Relaxed structures from a DFT study of these cases:
- C on N's site with added H near the interface of pseudomorphic Al0.25Ga0.75N on GaN(0001)
- C on N's site near the interface of pseudomorphic Al0.25Ga0.75N on GaN(0001)

They can include metastable forms and reference structures, such as a clean host or a free molecule. Learned potentials proposed many of the starting structures, and made any amorphous part.

A periodic cell (Al20CGa140HN159), relaxed in r2SCAN:
321
Lattice="12.7344 0 0 0 11.0283 0 0 0 25.7721" pbc="T T T"
N 3.179 1.84 0.663
N 6.36 1.842 0.711
N 9.543 1.838 0.66
N 12.728 1.841 0.708
N 1.585 4.598 0.708
N 4.771 4.598 0.709
N 7.948 4.598 0.707
N 11.137 4.598 0.707
N 3.18 7.358 0.709
N 6.361 7.355 0.665
N 9.543 7.358 0.706
N 12.73 7.357 0.66
N 1.589 10.11 0.709
N 4.768 10.112 0.712
N 7.954 10.111 0.71
N 11.135 10.109 0.707
Ga 1.593 0.924 1.332
Ga 4.763 0.925 1.338
Ga 7.957 0.924 1.335
Ga 11.129 0.923 1.329
Ga 3.179 3.672 1.332
Ga 6.36 3.679 1.347
Ga 9.54 3.67 1.325
Ga 12.728 3.679 1.341
Ga 1.582 6.442 1.329
Ga 4.775 6.439 1.336
Ga 7.947 6.439 1.334
Ga 11.142 6.444 1.325
Ga 3.178 9.193 1.348
Ga 6.361 9.187 1.337
Ga 9.544 9.194 1.346
Ga 12.729 9.188 1.334
N 1.589 0.922 3.287
N 4.763 0.925 3.295
N 7.951 0.923 3.291
N 11.128 0.92 3.282
N 3.178 3.676 3.287
N 6.357 3.679 3.298
N 9.534 3.673 3.277
N 12.724 3.681 3.292
N 1.584 6.444 3.283
N 4.77 6.438 3.292
N 7.95 6.437 3.29
N 11.137 6.448 3.277
N 3.177 9.195 3.3
N 6.359 9.192 3.292
N 9.542 9.195 3.297
N 12.728 9.193 3.29
Ga 3.173 1.843 3.938
Ga 6.358 1.841 3.93
Ga 9.543 1.84 3.928
Ga 12.724 1.834 3.912
Ga 1.59 4.605 3.912
Ga 4.766 4.599 3.93
Ga 7.949 4.598 3.925
Ga 11.119 4.607 3.891
Ga 3.178 7.356 3.929
Ga 6.36 7.356 3.933
Ga 9.543 7.356 3.925
Ga 12.729 7.356 3.928
Ga 1.584 10.114 3.93
Ga 4.769 10.115 3.931
Ga 7.951 10.113 3.929
Ga 11.136 10.112 3.928
N 11.091 4.623 5.835
N 3.167 1.847 5.896
N 6.357 1.841 5.886
N 9.543 1.839 5.884
N 12.717 1.839 5.86
N 1.582 4.608 5.859
N 4.765 4.6 5.887
N 7.945 4.598 5.881
N 3.18 7.358 5.885
N 6.362 7.357 5.887
N 9.541 7.358 5.881
N 12.73 7.354 5.884
N 1.584 10.114 5.887
N 4.77 10.117 5.887
N 7.952 10.113 5.885
N 11.136 10.11 5.884
Ga 12.673 3.711 6.424
Ga 1.571 0.922 6.526
Ga 4.763 0.926 6.526
Ga 7.949 0.921 6.522
Ga 11.137 0.92 6.522
Ga 3.17 3.692 6.527
Ga 6.357 3.679 6.523
Ga 9.535 3.678 6.513
Ga 1.59 6.436 6.523
Ga 4.771 6.438 6.524
Ga 7.953 6.435 6.519
Ga 11.133 6.442 6.513
Ga 3.179 9.196 6.523
Ga 6.361 9.195 6.523
Ga 9.543 9.193 6.521
Ga 12.728 9.192 6.523
H 0.961 3.113 8.054
N 1.578 0.905 8.491
N 4.768 0.928 8.482
N 7.951 0.915 8.478
N 11.112 0.876 8.48
C 0.081 3.63 8.453
N 3.193 3.694 8.491
N 6.378 3.675 8.48
N 9.563 3.67 8.47
N 4.784 6.436 8.48
N 7.962 6.426 8.475
N 11.152 6.421 8.471
N 1.617 6.477 8.48
N 3.194 9.201 8.48
N 6.366 9.192 8.479
N 9.542 9.171 8.479
N 12.732 9.187 8.479
Ga 3.173 1.844 9.123
Ga 6.364 1.838 9.117
Ga 9.544 1.829 9.112
Ga 4.79 4.597 9.118
Ga 7.971 4.591 9.113
Ga 11.166 4.578 9.095
Ga 9.555 7.334 9.114
Ga 0.006 7.353 9.113
Ga 3.206 7.372 9.121
Ga 6.375 7.353 9.114
Ga 1.595 10.101 9.119
Ga 4.78 10.12 9.117
Ga 7.958 10.105 9.116
Ga 11.13 10.081 9.12
Ga 12.677 1.76 9.185
Ga 1.633 4.679 9.184
N 3.184 1.838 11.076
N 6.371 1.833 11.073
N 9.555 1.831 11.067
N 12.731 1.806 11.123
N 1.619 4.611 11.123
N 4.786 4.595 11.076
N 7.974 4.591 11.07
N 11.159 4.584 11.055
N 0.008 7.347 11.069
N 6.376 7.35 11.068
N 9.559 7.338 11.07
N 3.196 7.352 11.079
N 1.595 10.102 11.077
N 4.784 10.112 11.075
N 7.962 10.106 11.073
N 11.145 10.098 11.077
Ga 1.603 0.906 11.729
Ga 4.778 0.92 11.714
Ga 7.962 0.916 11.712
Ga 11.13 0.902 11.735
Ga 0.015 3.667 11.701
Ga 3.202 3.672 11.728
Ga 6.379 3.673 11.702
Ga 9.564 3.668 11.706
Ga 1.602 6.449 11.736
Ga 4.786 6.432 11.715
Ga 7.964 6.428 11.711
Ga 11.155 6.423 11.706
Ga 0.003 9.183 11.716
Ga 3.192 9.19 11.706
Ga 6.372 9.186 11.712
Ga 9.552 9.178 11.702
N 6.374 3.673 13.649
N 9.553 9.183 13.649
N 1.63 0.931 13.685
N 4.749 0.935 13.674
N 7.993 0.933 13.672
N 11.109 0.929 13.687
N 3.193 3.636 13.685
N 9.559 3.636 13.668
N 0.006 3.672 13.651
N 4.812 6.449 13.675
N 7.933 6.447 13.67
N 11.18 6.445 13.668
N 1.567 6.455 13.688
N 0.003 9.151 13.676
N 3.189 9.189 13.653
N 6.371 9.151 13.672
Ga 0.003 1.834 14.29
Al 3.19 1.834 14.284
Ga 6.371 1.836 14.29
Al 9.552 1.836 14.28
Ga 1.597 4.593 14.291
Ga 4.784 4.593 14.293
Ga 7.966 4.591 14.287
Ga 11.149 4.59 14.289
Al 0.002 7.35 14.282
Al 6.373 7.349 14.276
Ga 9.556 7.346 14.287
Ga 3.192 7.353 14.296
Ga 1.596 10.103 14.295
Ga 4.78 10.107 14.291
Ga 7.963 10.105 14.289
Ga 11.143 10.101 14.295
N 3.187 1.835 16.176
N 9.552 1.837 16.172
N 0.002 1.871 16.247
N 6.37 1.872 16.246
N 1.564 4.575 16.247
N 4.811 4.576 16.248
N 7.932 4.575 16.244
N 11.176 4.575 16.245
N 0.001 7.35 16.174
N 6.371 7.35 16.17
N 9.554 7.385 16.244
N 1.625 10.088 16.25
N 4.747 10.089 16.247
N 7.992 10.089 16.245
N 11.113 10.087 16.249
N 3.188 7.387 16.25
Ga 11.138 0.92 16.849
Al 0.003 3.674 16.846
Al 6.371 3.674 16.846
Ga 7.956 6.434 16.849
Al 3.187 9.189 16.849
Ga 6.37 9.181 16.85
Al 9.552 9.187 16.846
Ga 1.6 0.92 16.851
Ga 4.773 0.92 16.852
Ga 7.967 0.92 16.85
Ga 3.187 3.668 16.851
Ga 9.553 3.667 16.851
Ga 1.588 6.435 16.85
Ga 4.786 6.435 16.852
Ga 11.15 6.434 16.851
Ga 0.001 9.18 16.853
N 0 3.675 18.737
N 6.368 3.675 18.737
N 3.184 9.19 18.739
N 9.55 9.188 18.737
N 1.625 0.937 18.807
N 4.743 0.937 18.807
N 7.992 0.937 18.806
N 11.109 0.937 18.806
N 3.184 3.637 18.807
N 9.551 3.637 18.806
N 1.559 6.451 18.806
N 4.809 6.452 18.807
N 7.926 6.451 18.805
N 11.176 6.451 18.806
N 0 9.151 18.808
N 6.367 9.151 18.806
Ga 0 1.844 19.41
Al 3.184 1.837 19.41
Ga 6.368 1.844 19.411
Al 9.551 1.837 19.409
Ga 1.586 4.591 19.41
Ga 4.782 4.591 19.411
Ga 7.954 4.591 19.411
Ga 11.149 4.591 19.411
Al 0 7.351 19.41
Ga 3.184 7.358 19.411
Al 6.368 7.352 19.41
Ga 9.551 7.357 19.411
Ga 1.598 10.105 19.411
Ga 4.771 10.105 19.412
Ga 7.965 10.105 19.411
Ga 11.136 10.105 19.41
N 3.182 1.838 21.298
N 9.549 1.838 21.297
N 6.366 7.353 21.297
N 12.733 7.352 21.298
N 6.365 1.876 21.367
N 12.733 1.876 21.367
N 1.557 4.576 21.367
N 4.807 4.577 21.367
N 7.924 4.576 21.367
N 11.174 4.576 21.367
N 3.182 7.391 21.368
N 9.549 7.391 21.367
N 1.623 10.091 21.368
N 4.741 10.09 21.368
N 7.99 10.091 21.367
N 11.107 10.09 21.367
Ga 1.597 0.923 21.971
Ga 4.767 0.923 21.972
Ga 7.963 0.923 21.971
Ga 11.134 0.923 21.971
Ga 3.182 3.669 21.971
Al 6.365 3.676 21.972
Ga 9.548 3.669 21.971
Al 12.732 3.676 21.972
Ga 1.584 6.437 21.971
Ga 4.78 6.437 21.971
Ga 7.95 6.437 21.971
Ga 11.147 6.437 21.971
Al 3.182 9.191 21.972
Ga 6.365 9.183 21.972
Al 9.548 9.191 21.971
Ga 12.732 9.183 21.97
N 1.623 0.941 23.927
N 4.737 0.94 23.927
N 7.989 0.94 23.926
N 11.104 0.94 23.926
N 3.18 3.637 23.927
N 9.546 3.637 23.926
N 6.362 3.677 23.864
N 12.73 3.678 23.864
N 1.554 6.455 23.926
N 4.807 6.455 23.927
N 7.919 6.455 23.926
N 11.173 6.455 23.926
N 3.18 9.192 23.864
N 6.363 9.152 23.928
N 9.546 9.192 23.863
N 12.731 9.152 23.925
Al 3.18 1.839 24.538
Ga 6.363 1.844 24.531
Al 9.546 1.839 24.535
Ga 12.73 1.843 24.528
Ga 1.585 4.595 24.528
Ga 4.775 4.595 24.529
Ga 7.95 4.595 24.528
Ga 11.142 4.595 24.527
Ga 3.181 7.359 24.529
Al 6.363 7.354 24.539
Ga 9.546 7.359 24.527
Al 12.731 7.355 24.535
Ga 1.592 10.108 24.529
Ga 4.768 10.109 24.531
Ga 7.958 10.109 24.53
Ga 11.135 10.108 24.528

A periodic cell (Al20CGa140HN159), relaxed in r2SCAN:
321
Lattice="12.7344 0 0 0 11.0283 0 0 0 25.7721" pbc="T T T"
N -0.001 1.845 0.705
N 3.185 1.844 0.661
N 6.366 1.846 0.71
N 9.548 1.843 0.661
N 1.59 4.598 0.703
N 4.777 4.6 0.708
N 7.955 4.598 0.706
N 11.142 4.6 0.706
N 0.001 7.36 0.659
N 3.186 7.361 0.704
N 6.365 7.358 0.662
N 9.548 7.361 0.707
N 1.596 10.115 0.704
N 4.774 10.114 0.709
N 7.957 10.116 0.708
N 11.14 10.116 0.702
Ga 1.598 0.929 1.33
Ga 4.769 0.928 1.335
Ga 7.963 0.929 1.335
Ga 11.135 0.928 1.33
Ga -0.001 3.682 1.341
Ga 3.183 3.675 1.332
Ga 6.365 3.682 1.347
Ga 9.548 3.675 1.33
Ga 1.59 6.441 1.324
Ga 4.779 6.441 1.334
Ga 7.95 6.439 1.328
Ga 11.148 6.444 1.327
Ga 0 9.195 1.325
Ga 3.184 9.196 1.344
Ga 6.366 9.19 1.334
Ga 9.55 9.2 1.338
N 1.596 0.931 3.282
N 4.772 0.928 3.291
N 7.958 0.929 3.292
N 11.136 0.928 3.283
N 3.183 3.682 3.284
N 6.364 3.684 3.299
N 9.545 3.68 3.284
N 12.731 3.686 3.288
N 1.597 6.442 3.274
N 4.777 6.441 3.289
N 7.951 6.437 3.283
N 11.145 6.451 3.282
N 0.002 9.208 3.277
N 3.185 9.198 3.295
N 6.366 9.194 3.29
N 9.549 9.206 3.287
Ga 3.182 1.85 3.932
Ga 6.364 1.845 3.928
Ga 9.551 1.846 3.932
Ga 12.733 1.845 3.92
Ga 1.591 4.605 3.921
Ga 4.77 4.602 3.929
Ga 7.958 4.6 3.928
Ga 11.137 4.605 3.91
Ga 0.016 7.371 3.899
Ga 3.185 7.359 3.926
Ga 6.365 7.358 3.929
Ga 9.539 7.368 3.897
Ga 1.595 10.124 3.922
Ga 4.776 10.118 3.928
Ga 7.956 10.119 3.924
Ga 11.144 10.121 3.922
N 0.027 7.384 5.847
N 6.363 1.846 5.885
N 9.551 1.849 5.89
N 12.729 1.842 5.86
N 3.183 1.853 5.886
N 1.59 4.61 5.863
N 4.772 4.602 5.884
N 7.957 4.599 5.888
N 11.122 4.632 5.86
N 3.189 7.362 5.881
N 6.368 7.357 5.885
N 9.525 7.38 5.851
N 1.602 10.127 5.876
N 4.778 10.119 5.884
N 7.956 10.119 5.881
N 11.142 10.117 5.88
Ga 11.142 6.495 6.388
Ga 1.586 0.939 6.516
Ga 4.769 0.929 6.522
Ga 7.953 0.927 6.513
Ga 11.149 0.929 6.523
Ga 3.169 3.693 6.528
Ga 6.36 3.682 6.523
Ga 9.556 3.691 6.519
Ga 12.718 3.692 6.534
Ga 1.597 6.437 6.517
Ga 4.774 6.438 6.519
Ga 7.958 6.436 6.512
Ga 0.012 9.214 6.508
Ga 3.186 9.199 6.519
Ga 6.366 9.196 6.518
Ga 9.548 9.206 6.514
H 11.566 5.702 8.442
N 11.197 6.652 8.358
N 1.613 0.913 8.472
N 4.77 0.923 8.479
N 7.928 0.889 8.471
N 11.128 0.895 8.482
N 9.476 3.625 8.489
N 3.189 3.695 8.484
N 6.356 3.672 8.483
C 12.721 3.69 8.486
N 4.788 6.432 8.476
N 7.968 6.419 8.474
N 1.617 6.463 8.476
N 0.027 9.244 8.467
N 3.199 9.194 8.478
N 6.366 9.181 8.475
N 9.551 9.175 8.477
Ga 0.021 1.824 9.113
Ga 6.355 1.835 9.117
Ga 9.51 1.761 9.113
Ga 3.18 1.858 9.111
Ga 1.57 4.603 9.133
Ga 4.768 4.597 9.117
Ga 7.93 4.587 9.132
Ga 6.371 7.347 9.112
Ga 9.532 7.348 9.118
Ga 0.088 7.444 9.118
Ga 3.206 7.358 9.114
Ga 1.621 10.13 9.116
Ga 4.782 10.115 9.114
Ga 7.951 10.088 9.114
Ga 11.146 10.103 9.114
Ga 11.089 4.136 9.317
N 0.002 1.81 11.098
N 3.183 1.837 11.071
N 6.367 1.829 11.076
N 9.544 1.823 11.073
N 1.604 4.603 11.109
N 4.774 4.594 11.077
N 7.952 4.587 11.087
N 0.004 7.347 11.061
N 3.192 7.349 11.075
N 6.373 7.345 11.067
N 9.556 7.331 11.064
N 1.596 10.102 11.076
N 4.783 10.108 11.073
N 7.959 10.096 11.071
N 11.145 10.097 11.073
N 11.107 4.555 11.163
Ga 1.598 0.91 11.721
Ga 4.77 0.916 11.713
Ga 7.953 0.903 11.718
Ga 11.142 0.906 11.721
Ga 0.03 3.652 11.73
Ga 3.186 3.673 11.721
Ga 6.354 3.668 11.709
Ga 1.601 6.433 11.722
Ga 4.78 6.429 11.715
Ga 7.956 6.425 11.719
Ga 11.149 6.425 11.707
Ga 0.004 9.187 11.718
Ga 3.19 9.186 11.703
Ga 6.367 9.181 11.713
Ga 9.554 9.179 11.7
Ga 9.502 3.643 11.774
N 9.551 9.179 13.647
N 1.626 0.929 13.682
N 4.744 0.931 13.674
N 7.987 0.926 13.677
N 11.107 0.928 13.682
N 3.186 3.634 13.682
N 9.537 3.626 13.71
N 0.003 3.666 13.671
N 6.364 3.669 13.656
N 4.808 6.446 13.675
N 7.929 6.444 13.676
N 11.176 6.443 13.668
N 1.562 6.451 13.681
N 0.001 9.149 13.675
N 6.367 9.147 13.672
N 3.186 9.185 13.651
Ga 0 1.826 14.297
Al 3.185 1.833 14.283
Ga 6.365 1.831 14.294
Al 9.546 1.821 14.295
Ga 1.596 4.592 14.296
Ga 4.774 4.59 14.295
Ga 7.947 4.591 14.307
Ga 11.143 4.587 14.294
Al 0.001 7.347 14.28
Ga 3.186 7.35 14.293
Al 6.367 7.347 14.279
Ga 9.553 7.344 14.291
Ga 1.595 10.102 14.293
Ga 4.776 10.105 14.29
Ga 7.959 10.098 14.291
Ga 11.141 10.1 14.293
N 3.184 1.834 16.175
N 9.549 1.829 16.183
N 6.367 1.87 16.249
N 4.806 4.574 16.25
N 11.172 4.573 16.248
N 6.367 7.348 16.172
N 12.733 7.348 16.172
N 3.185 7.385 16.248
N 9.551 7.383 16.246
N 1.623 10.086 16.248
N 4.745 10.088 16.246
N 7.99 10.085 16.246
N 11.111 10.085 16.247
N -0.001 1.867 16.252
N 1.561 4.574 16.251
N 7.924 4.575 16.256
Al -0.001 3.672 16.847
Al 3.184 9.187 16.848
Al 9.55 9.185 16.848
Ga 1.598 0.918 16.853
Ga 4.769 0.918 16.853
Ga 7.962 0.916 16.856
Ga 11.137 0.915 16.856
Ga 3.183 3.666 16.853
Al 6.364 3.672 16.852
Ga 9.549 3.664 16.854
Ga 1.586 6.434 16.852
Ga 4.782 6.434 16.853
Ga 7.952 6.435 16.855
Ga 11.148 6.432 16.853
Ga 0 9.178 16.852
Ga 6.366 9.179 16.851
N 6.366 3.674 18.74
N 12.733 3.674 18.737
N 3.183 9.189 18.738
N 9.55 9.188 18.738
N 1.625 0.936 18.808
N 4.742 0.936 18.807
N 7.99 0.935 18.809
N 11.109 0.935 18.809
N 3.183 3.636 18.808
N 9.55 3.636 18.808
N 1.558 6.451 18.807
N 4.808 6.451 18.807
N 7.925 6.451 18.808
N 11.175 6.451 18.807
N -0.001 9.15 18.807
N 6.366 9.15 18.806
Ga 0 1.843 19.412
Al 3.183 1.837 19.411
Ga 6.366 1.843 19.414
Al 9.55 1.836 19.411
Ga 1.585 4.59 19.411
Ga 4.78 4.591 19.413
Ga 7.952 4.59 19.412
Ga 11.147 4.59 19.412
Al 0 7.351 19.41
Ga 3.183 7.358 19.412
Al 6.367 7.351 19.411
Ga 9.55 7.357 19.413
Ga 1.597 10.104 19.411
Ga 4.769 10.104 19.412
Ga 7.964 10.104 19.413
Ga 11.136 10.103 19.413
N 3.184 1.839 21.298
N 9.55 1.839 21.298
N -0.001 7.353 21.297
N 6.367 7.353 21.298
N -0.001 1.877 21.367
N 6.366 1.877 21.368
N 1.558 4.577 21.367
N 4.808 4.577 21.368
N 7.925 4.577 21.368
N 11.174 4.577 21.367
N 3.183 7.391 21.367
N 9.55 7.391 21.368
N 1.624 10.091 21.367
N 4.742 10.091 21.367
N 7.991 10.091 21.368
N 11.109 10.09 21.368
Ga 1.598 0.924 21.971
Ga 4.768 0.923 21.972
Ga 7.964 0.924 21.972
Ga 11.135 0.924 21.97
Al -0.001 3.677 21.971
Ga 3.183 3.669 21.971
Al 6.366 3.677 21.973
Ga 9.55 3.669 21.971
Ga 1.585 6.438 21.971
Ga 4.781 6.438 21.971
Ga 7.951 6.438 21.972
Ga 11.148 6.438 21.971
Ga 0 9.184 21.971
Al 3.183 9.191 21.971
Ga 6.366 9.184 21.972
Al 9.549 9.191 21.973
N 1.626 0.943 23.925
N 4.74 0.942 23.927
N 7.992 0.943 23.926
N 11.106 0.943 23.924
N 3.183 3.639 23.925
N 9.549 3.639 23.925
N 6.366 3.678 23.863
N 12.733 3.679 23.862
N 1.557 6.457 23.925
N 4.81 6.456 23.925
N 7.923 6.456 23.926
N 11.176 6.457 23.926
N 0 9.154 23.924
N 3.184 9.194 23.862
N 6.366 9.153 23.927
N 9.549 9.194 23.863
Ga -0.001 1.846 24.527
Al 3.184 1.842 24.537
Ga 6.366 1.846 24.531
Al 9.549 1.841 24.536
Ga 1.587 4.596 24.526
Ga 4.778 4.596 24.529
Ga 7.953 4.595 24.528
Ga 11.145 4.596 24.528
Al 0 7.356 24.535
Ga 3.184 7.36 24.527
Al 6.366 7.356 24.538
Ga 9.549 7.36 24.528
Ga 1.596 10.111 24.527
Ga 4.771 10.111 24.53
Ga 7.961 10.111 24.529
Ga 11.138 10.111 24.525

A periodic cell (Al20CGa140HN159), relaxed in r2SCAN:
321
Lattice="12.7344 0 0 0 11.0283 0 0 0 25.7721" pbc="T T T"
N 3.183 1.838 0.662
N 6.367 1.839 0.707
N 9.547 1.835 0.659
N 12.732 1.84 0.713
N 1.591 4.596 0.713
N 4.779 4.597 0.706
N 7.957 4.595 0.705
N 11.144 4.593 0.712
N 0 7.353 0.662
N 3.187 7.359 0.707
N 6.369 7.354 0.662
N 9.551 7.352 0.707
N 1.592 10.109 0.708
N 4.775 10.111 0.708
N 7.96 10.108 0.708
N 11.14 10.104 0.708
Ga 1.598 0.922 1.332
Ga 4.77 0.924 1.334
Ga 7.961 0.92 1.333
Ga 11.13 0.918 1.326
Ga 0.001 3.676 1.343
Ga 3.19 3.67 1.326
Ga 6.368 3.675 1.339
Ga 9.546 3.666 1.325
Ga 1.59 6.444 1.326
Ga 4.783 6.439 1.33
Ga 7.954 6.437 1.331
Ga 11.148 6.437 1.331
Ga 0 9.184 1.333
Ga 3.185 9.195 1.343
Ga 6.367 9.185 1.333
Ga 9.548 9.187 1.343
N 1.593 0.922 3.289
N 4.771 0.926 3.29
N 7.956 0.917 3.29
N 11.128 0.911 3.28
N 0.004 3.676 3.309
N 3.193 3.676 3.282
N 6.369 3.674 3.289
N 9.543 3.665 3.279
N 1.598 6.446 3.282
N 4.782 6.439 3.287
N 7.958 6.434 3.287
N 11.148 6.433 3.288
N 0.002 9.186 3.291
N 3.185 9.201 3.293
N 6.366 9.191 3.289
N 9.546 9.183 3.295
Ga 3.181 1.842 3.932
Ga 6.365 1.839 3.929
Ga 9.544 1.833 3.93
Ga 12.723 1.823 3.905
Ga 1.604 4.605 3.881
Ga 4.786 4.601 3.921
Ga 7.956 4.596 3.917
Ga 11.128 4.591 3.905
Ga 0.003 7.349 3.932
Ga 9.552 7.346 3.93
Ga 3.196 7.366 3.922
Ga 6.372 7.356 3.932
Ga 1.591 10.112 3.932
Ga 4.779 10.117 3.927
Ga 7.957 10.107 3.929
Ga 11.139 10.098 3.92
N 12.688 1.758 5.847
N 11.067 4.59 5.847
N 1.834 4.742 5.821
N 3.175 1.849 5.889
N 6.366 1.844 5.885
N 9.541 1.83 5.89
N 4.824 4.615 5.873
N 7.938 4.607 5.87
N 0.009 7.34 5.887
N 9.556 7.334 5.884
N 3.231 7.407 5.874
N 6.38 7.364 5.885
N 1.59 10.114 5.887
N 4.788 10.131 5.881
N 7.961 10.106 5.884
N 11.129 10.062 5.874
H 1.112 4.355 6.421
Ga 11.092 0.832 6.535
Ga 1.582 0.923 6.543
Ga 4.777 0.927 6.53
Ga 7.946 0.91 6.531
Ga 3.294 3.669 6.545
Ga 6.377 3.678 6.532
Ga 9.468 3.673 6.535
Ga 4.795 6.449 6.528
Ga 7.959 6.436 6.529
Ga 11.147 6.42 6.543
Ga 1.651 6.549 6.544
Ga 0 9.185 6.531
Ga 3.201 9.227 6.531
Ga 6.368 9.198 6.528
Ga 9.537 9.163 6.531
Ga 12.287 3.408 6.672
N 1.599 0.892 8.486
N 4.775 0.925 8.481
N 7.953 0.919 8.482
N 11.127 0.883 8.482
N 3.215 3.681 8.479
N 6.366 3.678 8.484
N 9.518 3.679 8.483
C 12.719 3.664 8.491
N 4.782 6.437 8.479
N 7.952 6.432 8.481
N 11.124 6.449 8.486
N 1.615 6.46 8.478
N 3.195 9.195 8.483
N 6.365 9.195 8.481
N 9.537 9.184 8.483
N 12.733 9.182 8.481
Ga 0.003 1.825 9.145
Ga 3.175 1.841 9.119
Ga 6.365 1.841 9.123
Ga 9.552 1.837 9.119
Ga 1.584 4.59 9.096
Ga 4.783 4.603 9.131
Ga 7.949 4.598 9.133
Ga 11.138 4.601 9.145
Ga -0.001 7.341 9.119
Ga 3.198 7.36 9.13
Ga 6.369 7.358 9.121
Ga 9.541 7.351 9.126
Ga 1.594 10.097 9.124
Ga 4.778 10.118 9.125
Ga 7.955 10.113 9.123
Ga 11.136 10.089 9.129
N 3.18 1.838 11.072
N 6.365 1.837 11.078
N 9.55 1.837 11.073
N 12.731 1.812 11.106
N 1.601 4.601 11.074
N 4.774 4.598 11.082
N 7.954 4.597 11.084
N 11.121 4.604 11.106
N 9.545 7.35 11.081
N 12.733 7.347 11.072
N 3.188 7.351 11.081
N 6.366 7.354 11.073
N 1.59 10.103 11.079
N 4.777 10.113 11.079
N 7.954 10.112 11.078
N 11.141 10.101 11.082
Ga 1.593 0.913 11.723
Ga 4.77 0.923 11.716
Ga 7.959 0.921 11.716
Ga 11.136 0.912 11.724
Ga 3.178 3.676 11.714
Ga 6.364 3.676 11.711
Ga 9.544 3.672 11.725
Ga 12.733 3.674 11.686
Ga 1.591 6.429 11.713
Ga 4.777 6.435 11.721
Ga 7.955 6.434 11.721
Ga 11.139 6.436 11.724
Ga -0.001 9.183 11.717
Ga 3.184 9.19 11.708
Ga 6.365 9.19 11.718
Ga 9.546 9.188 11.709
N 12.733 3.675 13.645
N 1.625 0.933 13.682
N 4.743 0.936 13.676
N 7.987 0.936 13.677
N 11.105 0.933 13.683
N 3.183 3.639 13.676
N 9.545 3.637 13.684
N 6.364 3.675 13.656
N 1.56 6.452 13.676
N 4.806 6.451 13.679
N 7.925 6.45 13.68
N 11.171 6.454 13.683
N 3.183 9.189 13.655
N 6.365 9.154 13.677
N 9.547 9.189 13.656
N 12.733 9.153 13.678
Al 3.183 1.838 14.28
Ga 6.365 1.837 14.293
Al 9.547 1.836 14.283
Ga 12.732 1.839 14.286
Ga 1.588 4.593 14.286
Ga 4.772 4.594 14.293
Ga 7.956 4.594 14.295
Ga 11.143 4.593 14.286
Al 0 7.351 14.281
Ga 3.181 7.351 14.292
Al 6.365 7.352 14.281
Ga 9.549 7.352 14.295
Ga 1.591 10.107 14.294
Ga 4.773 10.109 14.292
Ga 7.957 10.109 14.293
Ga 11.14 10.106 14.294
N 3.183 1.838 16.174
N 9.548 1.836 16.177
N 6.366 1.873 16.249
N 12.733 1.873 16.246
N 1.559 4.576 16.246
N 4.805 4.577 16.249
N 11.172 4.576 16.246
N 0 7.351 16.175
N 3.183 7.387 16.249
N 6.366 7.352 16.175
N 4.743 10.091 16.249
N 7.988 10.091 16.249
N 7.926 4.577 16.251
N 9.549 7.387 16.251
N 1.621 10.09 16.25
N 11.11 10.089 16.25
Ga 1.596 0.922 16.849
Ga 11.136 0.922 16.85
Ga 3.181 3.669 16.85
Al 6.365 3.675 16.848
Ga 9.55 3.669 16.85
Al 12.733 3.675 16.844
Ga 1.585 6.435 16.85
Ga 11.148 6.435 16.849
Al 3.182 9.189 16.847
Al 9.549 9.189 16.848
Ga 4.768 0.922 16.851
Ga 7.963 0.922 16.852
Ga 4.78 6.436 16.851
Ga 7.951 6.436 16.852
Ga -0.001 9.182 16.852
Ga 6.365 9.183 16.851
N 6.365 3.676 18.739
N 12.733 3.675 18.737
N 3.182 9.19 18.739
N 9.549 9.19 18.739
N 1.623 0.938 18.807
N 4.741 0.938 18.808
N 7.991 0.938 18.809
N 11.109 0.937 18.808
N 3.182 3.638 18.808
N 9.55 3.637 18.808
N 1.558 6.451 18.808
N 4.807 6.452 18.808
N 7.925 6.452 18.809
N 11.175 6.451 18.808
N -0.001 9.151 18.809
N 6.366 9.152 18.808
Ga -0.001 1.844 19.41
Al 3.182 1.838 19.409
Ga 6.366 1.844 19.41
Al 9.55 1.838 19.409
Ga 1.585 4.591 19.41
Ga 4.779 4.591 19.41
Ga 7.952 4.591 19.41
Ga 11.148 4.591 19.41
Al -0.001 7.351 19.409
Ga 3.182 7.358 19.41
Al 6.366 7.352 19.409
Ga 9.55 7.358 19.41
Ga 1.596 10.106 19.41
Ga 4.768 10.105 19.41
Ga 7.963 10.105 19.41
Ga 11.136 10.106 19.41
N 3.182 1.838 21.299
N 9.55 1.838 21.299
N 0 7.351 21.299
N 6.367 7.352 21.298
N -0.001 1.876 21.369
N 6.366 1.876 21.368
N 1.558 4.576 21.369
N 4.807 4.576 21.368
N 7.925 4.575 21.368
N 11.175 4.575 21.368
N 3.183 7.39 21.369
N 9.551 7.39 21.368
N 1.624 10.091 21.368
N 4.742 10.09 21.368
N 7.991 10.09 21.368
N 11.109 10.09 21.369
Ga 1.597 0.923 21.97
Ga 4.768 0.923 21.969
Ga 7.964 0.922 21.969
Ga 11.136 0.922 21.97
Al -0.001 3.676 21.972
Ga 3.182 3.669 21.97
Al 6.366 3.676 21.97
Ga 9.55 3.668 21.97
Ga 1.585 6.436 21.97
Ga 4.781 6.437 21.969
Ga 7.952 6.437 21.969
Ga 11.148 6.436 21.97
Ga -0.001 9.182 21.969
Al 3.183 9.191 21.971
Ga 6.366 9.183 21.97
Al 9.55 9.19 21.971
N 1.625 0.94 23.928
N 4.739 0.939 23.926
N 7.992 0.938 23.925
N 11.107 0.938 23.928
N 3.183 3.636 23.928
N 9.551 3.636 23.927
N 0 3.676 23.866
N 6.367 3.676 23.863
N 1.557 6.453 23.928
N 4.811 6.454 23.926
N 7.924 6.454 23.926
N 11.177 6.452 23.928
N 0 9.15 23.926
N 3.183 9.192 23.864
N 6.366 9.15 23.927
N 9.55 9.19 23.863
Ga -0.001 1.842 24.529
Al 3.183 1.838 24.536
Ga 6.367 1.842 24.526
Al 9.549 1.837 24.534
Ga 1.588 4.593 24.529
Ga 4.78 4.594 24.525
Ga 7.954 4.594 24.525
Ga 11.146 4.593 24.529
Al 0 7.353 24.536
Ga 3.185 7.358 24.526
Al 6.367 7.353 24.536
Ga 9.55 7.356 24.527
Ga 1.595 10.107 24.527
Ga 4.772 10.108 24.528
Ga 7.962 10.107 24.527
Ga 11.138 10.105 24.527
